First-principles data

r2SCAN run on Ti4GeB2N2 (#187) finished: net spin moment = 0.00 μB/atom
HSE06 run on GeSiB31As31 (#160) finished: net spin moment = 0.00 μB/atom
r2SCAN run on AcVO3 (#140) finished: net spin moment = 0.00 μB/atom
r2SCAN run on Ti3BeB5 (#38) finished: net spin moment = 0.00 μB/atom